Crystal & Symmetry & Theory & Result \\
\hline
C10H10ClN3O2S & P-1 & r2SCAN+rVV10 shifted to the HSE06 gap & refractive index extrapolated to infinite wavelength 1.91; high-frequency dielectric constant ε$_∞$ 3.64; index of refraction at 589 nm 2.07; birefringence Δn at long wavelengths 0.652; birefringence at a wavelength of 589 nm 0.963; direct-transition absorption onset at α = 1 × 10⁴ cm⁻¹ 2.71 eV \\
RbGeTaSe$_5$ & P$\bar{1}$ & r2SCAN+rVV10 & electron occupation of the 4p subshell per selenium atom 4.5; barycentre of the filled part of the Se 4p band referenced to the valence band edge E$_v$ -2.19 eV \\
BaAgSb2 & P4/nmm & r2SCAN+rVV10 & EFG V$_{zz}$ (Ba) -0.73 ×10²¹ V/m²; electric field gradient asymmetry η at the barium nucleus 0.00; magnitude of the Ba quadrupole coupling constant 4.17 MHz; highest NQR transition frequency for Ba 2.09 MHz; EFG V$_{zz}$ (Ag) 0.41 ×10²¹ V/m²; electric field gradient asymmetry η at the silver nucleus 0.00 \\
Cu$_2$PtAl & F$\bar{4}$3m & r²SCAN & interband ε$_2$ at 3 eV 5.6; interband ε$_2$ at 5 eV 5.8 \\